Task: estimate the PBEsol ΔSCF on r2SCAN+rVV10 geometries result for a surface Mo atom (bonded to 10 Mo, and to O of the adsorbate; 0.1 Å above the adsorbate-free surface's top heavy atom; one of 4 alike) beside reacted Si(nPr)(OMe)3 (split into C5H13O2Si (on Mo) and CH3O (on Mo)) on pristine Mo(110) (coverage 0.65 × 10¹⁴ cm⁻²) (remark: its lab check passed, but had no case like this; other products may be lower).
Answer: core-level Mo 3d5/2 binding energy (from the Fermi level, calibrated to one measured line) 227.79 eV and core-level Mo 3d5/2 binding-energy shift (relative to the substrate's own line) -0.11 eV